PBEsol predicts that tetragonal scheelite VBiO₄ (I4₁/a, No. 88) (initial space group C2/c) has a calculated Eg (direct) of 2.153 eV.